Compound & Case & Theory & Result \\
\hline
transition state for conversion of SiH$_{3}$CH$_{3}$ and H$_{2}$ into SiH$_{4}$ and CH$_{4}$ by homogeneous vapor-phase protonolysis & on the singlet surface & ωB97X-D3(BJ) & bond-breaking Si···C distance 2.17 Å; Mayer bond order of the breaking Si–C bond 0.57; length of the H-H bond being cleaved 1.14 Å; MBO(H–H) for the bond being broken 0.33; incipient Si–H bond distance 1.72 Å; Mayer bond order of the forming Si-H bond 0.47 \\
first transition state in the aqueous cleavage of the Si-C bond of Si(OH)3-CH3 (a cluster model of a low-k organosilicate) by water & 6 further explicit waters, in pure water, dissociative path; at this point: Si-C breaks and 3 H transfers & B3LYP-D4/C-PCM & Si-C bond distance (bond to the leaving group) 2.028 Å; magnitude of the imaginary wavenumber 1048 cm-1 \\
second intermediate in the aqueous cleavage of the Si-C bond of SiH-CH2 at a corner of the cage Si4(CH2)6, whose other corners bear H (a cluster model of SiC) by acid hydrolysis with H3O⁺ & 3 further explicit waters, etchant at 1 mol/L, dissociative path; at this point: with the bond broken and nothing in its place & B3LYP-D4/C-PCM & Si-C bond distance (bond to the leaving group) 2.612 Å \\
the first transition state in the aqueous oxidation of the Si-C bond of Si(OH)F2-CH3 (a cluster model of a low-k organosilicate) by peracetic acid & 3 further explicit waters, etchant at 1 mol/L, multistep oxidation; at this point: 2 Si-O bonds form and 3 H transfers & B3LYP-D4/C-PCM & Si-C bond distance (bond to the leaving group) 1.877 Å; magnitude of the imaginary wavenumber 392 cm-1 \\